Computed values

Task: estimate the DFT-r2SCAN result for orthorhombic Na3BeAlSi2O8 (#18).
Answer: ε(0) 5.7

Q: What does DFT-r2SCAN give for tetragonal Zr4O5N2 (#108)?
A: The volume per atom is 11.9 Å^3/atom.

Q: What does DFT-r2SCAN give for cubic RhPS (#198) (at a temperature of 300 K)?
A: The third-order anharmonic force in classically sampled thermal configurations as a percent of the harmonic force is 10, the Γ_4ph as a percentage of Γ_total for heat-carrying phonons is 2 and the coherence contribution to lattice thermal conductivity in percent is 0.00.

Q: What does DFT-HSE06 give for monoclinic dialuminum triselenide (Al2Se3) (#9)?
A: The high-frequency dielectric constant is 5.46, the RI is 2.34, the birefringence is 0.031, the R (below E_g) is 0.160 and the α_el is 17.6 Å³ per formula unit.